First-principles data

| Crystal | Functional | Remark | Result |
|---|---|---|---|
| Pm-3m ZrRu(100) on P4/nmm WO3(001) | r²SCAN+rVV10 | - | shortest interfacial contact distance 2.02 angstrom; interface dipole barrier -1.88 eV |
| Ag(100)/K2HgO2(001) interface | r²SCAN+rVV10 with HSE06 band edges | this method failed a lab check: a barrier's change between two metals on one substrate | Schottky barrier height for electrons 2.38 eV; Schottky barrier height for holes 0.911 eV |
| In0.9375Al0.0625Sb/In0.875Ga0.125Sb heterojunction, (001) orientation, at the in-plane lattice constant of In0.875Ga0.125Sb | HSE06 with spin–orbit coupling | - | electron barrier from In0.9375Al0.0625Sb into In0.875Ga0.125Sb -0.136 eV; hole barrier from In0.9375Al0.0625Sb into In0.875Ga0.125Sb -0.0165 eV; calculated Eg(In0.9375Al0.0625Sb) 0.204 eV; calculated Eg(In0.875Ga0.125Sb) 0.0514 eV |
| K2PtCl6(110) covered by AlAs(110) | r²SCAN+rVV10 | - | work of separation 0.539 J/m^2; shortest interfacial contact distance 2.26 angstrom; interface dipole barrier -0.709 eV |
| Al5C3N(0001) covered by Pd(111) | r²SCAN+rVV10 | - | shortest interfacial contact distance 2.25 angstrom; interface dipole barrier 1.64 eV |
| R-3m NaYS2(0001) on P21/m Zn3Mo2O9(001) | r²SCAN+rVV10 with HSE06 band edges | - | hole barrier from NaYS2 into Zn3Mo2O9 1.54 eV; electron barrier from Zn3Mo2O9 into NaYS2 0.320 eV |
| Ag(100)/AgIn5Se8(001) interface | r²SCAN+rVV10 with HSE06 band edges | this method failed a lab check: a barrier's change between two metals on one substrate | Schottky barrier height for electrons -0.202 eV; Schottky barrier height for holes 1.38 eV |
| Zr(10-10) covered by Ti2AlC(0001) | r²SCAN+rVV10 | - | work of separation 3.75 J/m^2; shortest interfacial contact distance 2.77 angstrom; contact potential difference Φ(Ti2AlC) − Φ(Zr) 0.939 eV |
| PtSeTe/HfNCl vdW heterojunction | HSE06 with r²SCAN's spin-orbit shift | - | calculated Eg(HfNCl) 3.37 eV; calculated Eg(PtSeTe) 1.13 eV |
| BiOCl/PbFI vdW heterojunction | r²SCAN+rVV10 with HSE06 band edges | - | electron barrier from PbFI into BiOCl -0.513 eV |
| Pm-3m YPd3(111) on C2/c Ta2O5(100) | r²SCAN+rVV10 with HSE06 band edges | this method failed a lab check: a barrier's change between two metals on one substrate | Schottky barrier height for electrons 0.419 eV; Schottky barrier height for holes 4.27 eV |
| GaAs0.0625P0.9375/GaAs0.4375P0.5625 on GaAs0.5625P0.4375(001) | HSE06 with spin–orbit coupling | - | electron barrier from GaAs0.0625P0.9375 into GaAs0.4375P0.5625 0.205 eV; hole barrier from GaAs0.0625P0.9375 into GaAs0.4375P0.5625 -0.125 eV; calculated Eg(GaAs0.0625P0.9375) 1.88 eV; calculated Eg(GaAs0.4375P0.5625) 1.96 eV |